Simulation summary

interstitial Sn atom in amorphous SiOC with 9% C and no H, charge 0, mean over cells by DFT (r2SCAN) (remark: the glass is a bond-switching model) → Bader charge of Sn at the start of migration 1.14 e, total magnetization at the starting point of the migration path 0.0 μB, distance from Sn to its nearest atom at the start of migration 2.01 angstrom, deformation energy of the glass, initial site of the hop 4.45 eV